Computed values

GaB₄As₂P₂Sb (P1) / optPBE-vdW (remark: doubtful: it includes the strain energy of another functional's geometry) / ΔE_mix vs. I-4 GaB₄P₄Sb and I-4 GaB₄As₄Sb 3.427 meV/atom